Computed values

ruthenium [P63/mmc], ordered alloy formed by replacing 1 out of every 16 Ru atoms with Si, charge-neutral Ru15Si cell with P-6m2 symmetry by r²SCAN => average cell edge a reduced to the host unit cell 2.701 angstrom, average lattice constant ⟨c⟩ in terms of the host cell 4.251 angstrom
aluminum nitride [P63mc], ordered alloy formed by replacing 1 out of every 8 N atoms with Si, wurtzite, charge-neutral Al8N7Si supercell, space group P3m1 by GGA-PBEsol (remark: may be of another magnetic state) => average cell edge a reduced to the host unit cell 3.207 angstrom, average lattice constant ⟨c⟩ in terms of the host cell 5.217 angstrom